DFT results

* clean tungsten (110) surface, dichlorobis(cyclopentadienyl)hafnium adsorbed on a full inhibitor layer of butanethiol (bound by BuSH → C4H9S* + ½ H2; 6.1 per nm²), A = 1.48 nm² per cell: optB88-vdW//r2SCAN+rVV10 (remark: not checked against measurements) molecular E_ads, negative for exothermic adsorption -0.52 eV
* (0001)-oriented hexagonal La2O3 with a hydroxyl-terminated surface carrying 10.0 OH sites per nm², reaction MoO2Cl2 → MoO2Cl* + Cl* at a full inhibitor layer of aniline (bound by aniline + OH* → C6H6N* + H2O; 3.3 per nm²), less one molecule per cell,, A = 1.20 nm² per cell: HSE06-D3(BJ)//r2SCAN+rVV10 (remark: not checked against measurements; the slab has a lower form; the surface has many forms, and lower ones may exist) reaction energy before product desorption, relative to the separated reactants -1.76 eV
* OH-terminated wz-CoO(0001), 5.7 bridge-bonded OH per nm², a model for cobalt's native oxide, reaction C3H9OSi* + H2O → C3H10OSi + OH* at a full inhibitor layer of (dimethylamino)trimethylsilane (bound by SiMe3(NMe2) + H* → SiC3H9* + C2H7N; 2.8 per nm²), surface cell area 1.40 nm², p = 10 Pa: transition-state theory on r2SCAN+rVV10 (remark: this method missed its lab check on layers' densities and losses) Arrhenius activation energy for product desorption into the gas phase at 250 °C 1.01 eV, log10 of the frequency factor for desorption of the gaseous product in s⁻¹ at 250 °C 18.8, log10(k_des/s⁻¹) of the gaseous product at 250 °C 9.0
* amorphous SiO2 with 4.1 OH per nm², reaction Ir(MeCp)(chd) → Ir(MeCp)* + chd (Ir(MeCp)(chd) = (1,3-cyclohexadiene)(methylcyclopentadienyl)iridium), 1.45 nm² cell: optB88-vdW//r2SCAN+rVV10 (remark: not checked against measurements; one patch of a glass that a learned potential made; the slab has a lower form) reaction energy from the separated reactants to the separated products 2.74 eV, E(separated products) − E(separated reactants), with the surface annealed 2.31 eV
* model Ru native oxide: disordered RuO2 overlayer on Ru(0001), 3.8 OH per nm², reaction O-H* + Mo(NtBu)2(NMe2)2 → O-Mo(NtBu)2(NMe2)* + HNMe2 (Mo(NtBu)2(NMe2)2 = bis(tert-butylimido)bis(dimethylamido)molybdenum), A = 1.57 nm² per cell: r2SCAN+rVV10 (remark: one patch of a glass that a learned potential made) newly formed Mo-O bond length in the product 1.89 angstrom
* clean (100) surface of TiN, bis(ethylcyclopentadienyl)ruthenium adsorbed on a full inhibitor layer of imidazole (bound by imidazole → C3H3N2* + ½ H2; 3.9 per nm²), less one molecule per cell,, A = 1.78 nm² per cell: r2SCAN+rVV10 (remark: not checked against measurements; the inhibitors move aside, over an unknown barrier) molecular E_ads, negative for exothermic adsorption -1.40 eV
* OH-terminated amorphous HfO2 (6.7 OH nm⁻²), reaction HfCl4 → HfCl3* + Cl* at a full inhibitor layer of benzoic acid (bound by PhCOOH + OH* → C7H5O2* + H2O; 5.0 per nm²), surface cell area 1.19 nm², p = 10 Pa: transition-state theory on r2SCAN+rVV10 (remark: not checked against measurements; a higher saddle may lie on the way; one patch of a glass that a learned potential made; with estimated vibrations) Arrhenius parameter E_a for the rate constant from the adsorbed state at 250 °C 2.48 eV, log10 of the pre-exponential factor for the reaction from the adsorbed state in s⁻¹ at 250 °C 11.0, log10 k_fwd (k_fwd in s⁻¹, adsorbed reactant) at 250 °C -12.9, log10 of the backward rate constant (s⁻¹) at 250 °C 10.1, log10 of the forward rate per site in s⁻¹ at 250 °C, ignoring the reverse reaction -22.2
* OH-terminated amorphous Ta2O5 (4.7 OH nm⁻²), bis(cyclopentadienyl)dihydridomolybdenum adsorbed, surface cell area 1.27 nm², p = 10 Pa: transition-state theory on rev-vdW-DF2//r2SCAN+rVV10 (remark: not checked against measurements; one patch of a glass that a learned potential made; the slab has a lower form) common logarithm of the fraction of sites occupied by the intact molecule at equilibrium at 250 °C, disregarding reactions -3.9
* Mo native oxide, modeled as a-MoO3 with 4.1 OH/nm², reaction [C4H9O3P]H* + Hf(NMe2)4 → [C4H9O3P]Hf(NMe2)3* + HNMe2 (Hf(NMe2)4 = tetrakis(dimethylamido)hafnium) at a full inhibitor layer of butylphosphonic acid (bound by BuPO3H2 + OH* → PC4H10O3* + H2O; 3.4 per nm²), less one molecule per cell,, A = 1.46 nm² per cell: HSE06-D3(BJ)//r2SCAN+rVV10 (remark: not checked against measurements; its electronic state is in doubt; may be too low, as electrons probably enter the slab's coarsely sampled conduction band; one patch of a glass that a learned potential made; the reference layer relaxed to a lower form) reaction energy before product desorption, relative to the separated reactants -3.27 eV, reaction energy from the separated reactants to the separated products -1.95 eV
* chlorine-passivated Si0.5Ge0.5(100)-(2×1) surface with a single Cl on every dimer atom, reaction SiH3Cl → SiH3* + Cl* (opening one of the surface's Si-Ge bonds), surface cell area 1.22 nm², p = 10 Pa: transition-state theory on HSE06-D3(BJ)//r2SCAN+rVV10 (remark: r2SCAN+rVV10 missed its lab check on sticking probabilities; a lower path may exist; one random arrangement of the alloy; with estimated vibrations) log10 k_fwd (k_fwd in s⁻¹, adsorbed reactant) at 250 °C -11.8
* OH-terminated amorphous Al2O3 (7.2 OH nm⁻²), reaction MoCl5 → MoCl4* + Cl* at a full inhibitor layer of benzoic acid (bound by PhCOOH + OH* → C7H5O2* + H2O; 4.5 per nm²), A = 1.11 nm² per cell: r2SCAN+rVV10 (remark: not checked against measurements; from a constrained structure, not a true saddle; one patch of a glass that a learned potential made; the slab has a lower form) transition-state energy referenced to the reactants at infinite separation 4.04 eV, activation energy E_a referenced to the adsorbed state 4.57 eV, inhibitor-induced shift in transition-state energy (inhibited minus uninhibited surface, each at its best site) 5.80 eV
* a-Si3N4 slab terminated by NH2 (4.3 nm⁻²) and NH (4.3 nm⁻²), reaction N-H* + Hf(NMe2)4 → N-Hf(NMe2)3* + HNMe2 (Hf(NMe2)4 = tetrakis(dimethylamido)hafnium) at a full inhibitor layer of pinacolborane (bound by HBpin + H* → BC6H12O2* + H2; 1.7 per nm²), A = 1.16 nm² per cell: rev-vdW-DF2//r2SCAN+rVV10 (remark: not checked against measurements; its edge-sharing tetrahedra may be unusually reactive; one patch of a glass that a learned potential made; the slab has a lower form) transition-state energy referenced to the reactants at infinite separation 0.85 eV, activation energy E_a referenced to the adsorbed state 1.60 eV, inhibitor-induced shift in transition-state energy (inhibited minus uninhibited surface, each at its best site) 1.49 eV, reaction energy before product desorption, relative to the separated reactants 0.79 eV, reaction energy from the separated reactants to the separated products 1.23 eV